Calculated properties

| crystal | system | functional | remark | result |
|---|---|---|---|---|
| hydroxylated m-ZrO2(-111), bridging OH coverage 4.5 nm⁻² | reaction O-H* + Ru(C6H6)(chd) → O-Ru(C6H6)(chd·H)* (Ru(C6H6)(chd) = (benzene)(1,3-cyclohexadiene)ruthenium), A = 1.33 nm², P = 10 Pa | transition-state theory on r2SCAN+rVV10 | this method missed its lab check on sticking probabilities; a lower path may exist; the saddle may be that of another motion; with estimated vibrations | Arrhenius activation energy referenced to the adsorbed state at 250 °C 1.16 eV; log10 A (s⁻¹), reaction from the adsorbed state, 250 °C 12.1; log10 of the rate constant from the adsorbed state in s⁻¹ at 250 °C 0.9; log10 of the reverse rate constant in s⁻¹ at 250 °C 10.5; log10(r_fwd / s⁻¹) per site at 250 °C, reverse reaction neglected -4.6 |
| wurtzite CoO(0001) with 5.7 bridging OH per nm² (a model of cobalt's native oxide) | MoO2Br2 adsorbed, 1.40 nm² cell | r2SCAN+rVV10 | not checked against measurements; includes a rearrangement of the surface | adsorption energy for molecular (undissociated) adsorption, negative if favorable -3.23 eV |
| bare Ru(10-10) | reaction HfCl4 → HfCl3* + Cl* at a full inhibitor layer of aniline (bound by aniline → C6H6N* + ½ H2; 3.3 per nm²), less one molecule per cell,, 0.92 nm² cell, gas at 10 Pa | transition-state theory on r2SCAN+rVV10 | not checked against measurements; r2SCAN+rVV10's magnetism here may be an artefact; with estimated vibrations | Arrhenius activation energy referenced to the adsorbed state at 250 °C 0.50 eV; log10 A (s⁻¹), reaction from the adsorbed state, 250 °C 13.1; log10 of the rate constant from the adsorbed state in s⁻¹ at 250 °C 8.3; log10 of the reverse rate constant in s⁻¹ at 250 °C 3.7; log10(r_fwd / s⁻¹) per site at 250 °C, reverse reaction neglected 4.1 |
| disordered RuO2/Ru(0001) with 3.8 OH nm⁻², a stand-in for ruthenium's native oxide | reaction C3H9OSi* + H2O → C3H10OSi + OH* at a full inhibitor layer of (dimethylamino)trimethylsilane (bound by SiMe3(NMe2) + H* → SiC3H9* + C2H7N; 2.5 per nm²), 1.57 nm² supercell | r2SCAN+rVV10 | one patch of a glass that a learned potential made | Bader atomic charge of the H atom taking part in the reaction, at the transition state 0.62 e |